First-principles data

r²SCAN gives S on As's site next to a vacancy of As in zinc-blende GaAs [F-43m] (net spin 1 μB at charge +1 and 0 μB at charge 0) (remark: one charge is never the lowest (negative U); such values missed their lab check) a relaxation energy (charge 0, from the geometry of charge +1) of 0.29 eV.
HISS predicts that a Sb substitutional on Hf in HfZrO₄ [Pc] (spin state with total moment 1 μB for defect charge -2 and 0 μB for defect charge -3, metastable form of the defect at charge -3) (remark: one charge is never the lowest (negative U); the same atoms are lower as another defect; from an extrapolated curve; such values missed their lab check) has a relaxation energy (charge -3, from the geometry of charge -2) of 1.64 eV and a Huang Rhys factor (charge -3, from the geometry of charge -2) of 65.
HISS gives a Li–Ti defect pair (Liᵢ–Ti_Hf) in m-HfO₂ (overall spin moment 0 μB when the defect charge is +1, 1 μB when it is 0) (remark: such values missed their lab check) a relaxation energy (charge +1, from the geometry of charge 0) of 1.12 eV, a Huang Rhys factor (charge +1, from the geometry of charge 0) of 26, an effective phonon energy (charge +1, along the +1/0 configuration coordinate) of 37 meV, a relaxation energy (charge 0, from the geometry of charge +1) of 1.25 eV, a Huang Rhys factor (charge 0, from the geometry of charge +1) of 31 and an effective phonon energy (charge 0, along the +1/0 configuration coordinate) of 36 meV.
HSE06 predicts that a Mn substitutional on Al in rhombohedral LaAlO₃ [R-3c] (overall spin moment 3 μB when the defect charge is +1, 4 μB when it is 0) (remark: such values missed their lab check) has a relaxation energy (charge +1, from the geometry of charge 0) of 1.33 eV, a Huang Rhys factor (charge +1, from the geometry of charge 0) of 36, an effective phonon energy (charge +1, along the +1/0 configuration coordinate) of 32 meV, a relaxation energy (charge 0, from the geometry of charge +1) of 1.45 eV, a Huang Rhys factor (charge 0, from the geometry of charge +1) of 40 and an effective phonon energy (charge 0, along the +1/0 configuration coordinate) of 32 meV.
HSE06 predicts that a Ru substitutional on Ge in rutile GeO₂ (overall spin moment 3 μB when the defect charge is +1, 2 μB when it is 0) (remark: such values missed their lab check) has a relaxation energy (charge +1, from the geometry of charge 0) of 0.71 eV, a Huang Rhys factor (charge +1, from the geometry of charge 0) of 10, an effective phonon energy (charge +1, along the +1/0 configuration coordinate) of 58 meV, a relaxation energy (charge 0, from the geometry of charge +1) of 0.72 eV, a Huang Rhys factor (charge 0, from the geometry of charge +1) of 10 and an effective phonon energy (charge 0, along the +1/0 configuration coordinate) of 59 meV.
r²SCAN predicts that F on O's site in alpha-Al2O3 [R-3c] (net spin 0 μB at charge +1 and 1 μB at charge 0) (remark: one charge is never the lowest (negative U); one charge would lose its carrier to a band; such values missed their lab check) has a relaxation energy (charge +1, from the geometry of charge 0) of 2.56 eV, a Huang Rhys factor (charge +1, from the geometry of charge 0) of 43, an effective phonon energy (charge +1, along the +1/0 configuration coordinate) of 55 meV, an effective phonon energy (charge 0, along the +1/0 configuration coordinate) of 46 meV and an emission width at 0 K (hole capture at charge 0) of 0.93 eV.
DD-r2SCAN predicts that a Se substitutional on O in monoclinic ZrO₂ (4-coordinate O site, mean O–Zr bond length 2.21 Å, spin-only moments 0 μB (charge +6) and 1 μB (charge +5), charge +6 in a higher-lying local minimum) (remark: it has rearranged away from the named sites; one charge is never the lowest (negative U); an unsure charge correction; such values missed their lab check) has a relaxation energy (charge +6, from the geometry of charge +5) of 2.01 eV and a relaxation energy (charge +5, from the geometry of charge +6) of 3.16 eV.
DD-r2SCAN predicts that a vacancy on the W sublattice in 2H-WSe₂ (overall spin moment 2 μB when the defect charge is -2, 1 μB when it is -3) (remark: the spin is unsure; an unsure charge correction; such values missed their lab check) has a relaxation energy (charge -2, from the geometry of charge -3) of 0.07 eV, a Huang Rhys factor (charge -2, from the geometry of charge -3) of 5.9, an effective phonon energy (charge -2, along the -2/-3 configuration coordinate) of 11 meV, a relaxation energy (charge -3, from the geometry of charge -2) of 0.05 eV, a Huang Rhys factor (charge -3, from the geometry of charge -2) of 4.2 and an effective phonon energy (charge -3, along the -2/-3 configuration coordinate) of 11 meV.
HSE06 predicts that C on Si's site next to Ge on Si's site in beta-Si3N4 [P63/m] (net spin 0 μB at charge -2 and 1 μB at charge -3, in a metastable form at charge -2) (remark: one charge is never the lowest (negative U); such values missed their lab check) has a relaxation energy (charge -2, from the geometry of charge -3) of 1.58 eV.
r²SCAN gives a H–P defect pair (Hᵢ–P_C) in 4H-SiC (hexagonal C site, spin moment 0 μB in charge state +2 and 1 μB in charge state +1, metastable in charge state +2) (remark: one charge is never the lowest (negative U); the pair isn't bound at some charges; from an extrapolated curve; such values missed their lab check) a relaxation energy (charge +1, from the geometry of charge +2) of 1.59 eV.
DD-r2SCAN predicts that Bi on Zn's site in wurtzite ZnO [P63mc] (net spin 0 μB at charge +3 and 1 μB at charge +2) (remark: such values missed their lab check) has a relaxation energy (charge +3, from the geometry of charge +2) of 1.11 eV and a relaxation energy (charge +2, from the geometry of charge +3) of 1.20 eV.
HISS predicts that Tc on Ti's site in rutile TiO2 [P42/mnm] (net spin 2 μB at charge -1 and 3 μB at charge -2) (remark: a lower electronic state was found; depends on the cell's size; such values missed their lab check) has a relaxation energy (charge -1, from the geometry of charge -2) of 1.10 eV, a Huang Rhys factor (charge -1, from the geometry of charge -2) of 16, an effective phonon energy (charge -1, along the -1/-2 configuration coordinate) of 65 meV and an effective phonon energy (charge -2, along the -1/-2 configuration coordinate) of 61 meV.
r²SCAN predicts that a Cd substitutional on In in cubic In₂O₃ (In sublattice position coordinated by 6 O atoms, mean separation 2.19 Å, total spin magnetization 2 μB (charge state +1), 1 μB (charge state 0)) (remark: the same atoms are lower as another defect; from an extrapolated curve; such values missed their lab check) has a relaxation energy (charge +1, from the geometry of charge 0) of 0.34 eV and a Huang Rhys factor (charge +1, from the geometry of charge 0) of 7.2.
HISS predicts that a C–Bi defect pair (C_Ge–Bi_Ge) in diamond-cubic Ge [Fd-3m] (overall spin moment 0 μB when the defect charge is +1, 1 μB when it is 0) (remark: from an extrapolated curve; such values missed their lab check) has a relaxation energy (charge 0, from the geometry of charge +1) of 0.29 eV and a Huang Rhys factor (charge 0, from the geometry of charge +1) of 21.
HISS gives a native B interstitial in c-BN (overall spin moment 1 μB when the defect charge is 0, 0 μB when it is -1) (remark: such values missed their lab check) a relaxation energy (charge 0, from the geometry of charge -1) of 0.56 eV, a Huang Rhys factor (charge 0, from the geometry of charge -1) of 4.0, an effective phonon energy (charge 0, along the 0/-1 configuration coordinate) of 133 meV, a relaxation energy (charge -1, from the geometry of charge 0) of 0.55 eV, a Huang Rhys factor (charge -1, from the geometry of charge 0) of 3.9 and an effective phonon energy (charge -1, along the 0/-1 configuration coordinate) of 134 meV.
HISS gives a vacancy–S defect pair (V_O–S_O) in β-Ga₂O₃ [C2/m] (O sites with 3 Ga ligands, mean bond length 1.91 Å, and 4 Ga ligands, mean bond length 2.01 Å, net spin moment 0 μB when the charge is +2 and 1 μB when it is +1, metastable geometry at charge +1) (remark: one charge is never the lowest (negative U); from an extrapolated curve; such values missed their lab check) a relaxation energy (charge +1, from the geometry of charge +2) of 0.97 eV and a Huang Rhys factor (charge +1, from the geometry of charge +2) of 30.
r²SCAN gives a H–Sn defect pair (Hᵢ–Sn_C) in cubic diamond (C) (overall spin moment 0 μB when the defect charge is +1, 1 μB when it is 0) (remark: the pair isn't bound at some charges; such values missed their lab check) a relaxation energy (charge +1, from the geometry of charge 0) of 1.57 eV and a relaxation energy (charge 0, from the geometry of charge +1) of 0.72 eV.
DD-r2SCAN predicts that a N–Ge defect pair (Nᵢ–Ge_Si) in Si-I (spin state with total moment 1 μB for defect charge 0 and 0 μB for defect charge -1, metastable form of the defect at charge -1) (remark: such values missed their lab check) has a relaxation energy (charge 0, from the geometry of charge -1) of 0.23 eV, a Huang Rhys factor (charge 0, from the geometry of charge -1) of 12, an effective phonon energy (charge 0, along the 0/-1 configuration coordinate) of 19 meV, a relaxation energy (charge -1, from the geometry of charge 0) of 0.14 eV, a Huang Rhys factor (charge -1, from the geometry of charge 0) of 8.7 and an effective phonon energy (charge -1, along the 0/-1 configuration coordinate) of 16 meV.
DD-r2SCAN predicts that a vacancy–C defect pair (V_Al–C_N) in wurtzite AlN [P6₃mc] (overall spin moment 0 μB when the defect charge is +2, 1 μB when it is +1) (remark: it has rearranged away from the named sites; the same atoms are lower as another defect; one charge is never the lowest (negative U); an unsure charge correction; such values missed their lab check) has a relaxation energy (charge +2, from the geometry of charge +1) of 1.26 eV, a Huang Rhys factor (charge +2, from the geometry of charge +1) of 16, an effective phonon energy (charge +2, along the +2/+1 configuration coordinate) of 74 meV, a relaxation energy (charge +1, from the geometry of charge +2) of 1.22 eV, a Huang Rhys factor (charge +1, from the geometry of charge +2) of 16 and an effective phonon energy (charge +1, along the +2/+1 configuration coordinate) of 70 meV.
HSE06 predicts that a vacancy–C defect pair (V_O–C_O) in α-quartz SiO₂ [P3₂21] (overall spin moment 1 μB when the defect charge is +1, 2 μB when it is 0) (remark: the spin is unsure; a lower electronic state was found; such values missed their lab check) has a relaxation energy (charge +1, from the geometry of charge 0) of 2.22 eV, a Huang Rhys factor (charge +1, from the geometry of charge 0) of 58, an effective phonon energy (charge +1, along the +1/0 configuration coordinate) of 34 meV, a relaxation energy (charge 0, from the geometry of charge +1) of 2.84 eV, a Huang Rhys factor (charge 0, from the geometry of charge +1) of 54 and an effective phonon energy (charge 0, along the +1/0 configuration coordinate) of 49 meV.
DD-r2SCAN gives a Co substitutional on La in hexagonal La₂O₃ (spin state with total moment 3 μB for defect charge -1 and 2 μB for defect charge -2, metastable form of the defect at charge -2) (remark: it has rearranged away from the named sites; from an extrapolated curve; such values missed their lab check) a relaxation energy (charge -2, from the geometry of charge -1) of 1.49 eV.
DD-r2SCAN predicts that a vacancy–Fe defect pair (V_Ga–Fe_Ga) in wurtzite GaN [P6₃mc] (overall spin moment 2 μB when the defect charge is 0, 3 μB when it is -1) (remark: the spin is unsure; may be a broken-symmetry spin state; such values missed their lab check) has a relaxation energy (charge 0, from the geometry of charge -1) of 0.54 eV, a Huang Rhys factor (charge 0, from the geometry of charge -1) of 13, an effective phonon energy (charge 0, along the 0/-1 configuration coordinate) of 35 meV, a relaxation energy (charge -1, from the geometry of charge 0) of 0.48 eV, a Huang Rhys factor (charge -1, from the geometry of charge 0) of 11 and an effective phonon energy (charge -1, along the 0/-1 configuration coordinate) of 38 meV.
r²SCAN predicts that an Ir substitutional on Ga in cubic GaP (overall spin moment 3 μB when the defect charge is -1, 2 μB when it is -2) (remark: the spin is unsure; such values missed their lab check) has a relaxation energy (charge -1, from the geometry of charge -2) of 0.19 eV, a Huang Rhys factor (charge -1, from the geometry of charge -2) of 12, an effective phonon energy (charge -1, along the -1/-2 configuration coordinate) of 15 meV, a relaxation energy (charge -2, from the geometry of charge -1) of 0.18 eV, a Huang Rhys factor (charge -2, from the geometry of charge -1) of 11 and an effective phonon energy (charge -2, along the -1/-2 configuration coordinate) of 15 meV.
HISS predicts that a Ti substitutional on Ga in CuAu-I ordered InGaAs₂ (overall spin moment 0 μB when the defect charge is +1, 1 μB when it is 0) (remark: a lower electronic state was found; one charge would lose its carrier to a band; such values missed their lab check) has a relaxation energy (charge +1, from the geometry of charge 0) of 0.19 eV, a Huang Rhys factor (charge +1, from the geometry of charge 0) of 8.7, an effective phonon energy (charge +1, along the +1/0 configuration coordinate) of 21 meV, a relaxation energy (charge 0, from the geometry of charge +1) of 0.20 eV, a Huang Rhys factor (charge 0, from the geometry of charge +1) of 9.0 and an effective phonon energy (charge 0, along the +1/0 configuration coordinate) of 21 meV.
HISS predicts that a Re substitutional on Cd in zinc-blende CdTe [F-43m] (overall spin moment 1 μB when the defect charge is +2, 0 μB when it is +1) (remark: such values missed their lab check) has a relaxation energy (charge +2, from the geometry of charge +1) of 0.20 eV, a Huang Rhys factor (charge +2, from the geometry of charge +1) of 16, an effective phonon energy (charge +2, along the +2/+1 configuration coordinate) of 12 meV, a relaxation energy (charge +1, from the geometry of charge +2) of 0.22 eV, a Huang Rhys factor (charge +1, from the geometry of charge +2) of 16 and an effective phonon energy (charge +1, along the +2/+1 configuration coordinate) of 13 meV.